First-principles data

Calculations on V_N defect in the interface region of Al2O3 on Al0.25Ga0.75N(0001) (depth 1.5 Å in the Al0.25Ga0.75N, Ga-polar (0001) face against Al2O3, interface 1) with TASK (remark: one site in one model; shallow levels aren't counted; the defect moves or rebonds away from this site; a lower state of another sort isn't counted) yield a stable charge with the Fermi level at the VBM of Al0.25Ga0.75N of 3 e and a stable charge with the Fermi level at the CBM of Al0.25Ga0.75N of -1 e.
With r²SCAN, we obtain for a gallium dangling bond bonded to three N with Ge substituted for the gallium atom, near the interface of SiO2 on the polar faces of Al0.25Ga0.75N (0.6 Å from interface 1 on the Al0.25Ga0.75N side, metal-face Al0.25Ga0.75N(0001) in contact with SiO2) (remark: one site in one model; shallow levels aren't counted; includes a wider rearrangement of the stack) a stable charge with the Fermi level at the VBM of Al0.25Ga0.75N of 2 e and a stable charge with the Fermi level at the CBM of Al0.25Ga0.75N of 0.00 e.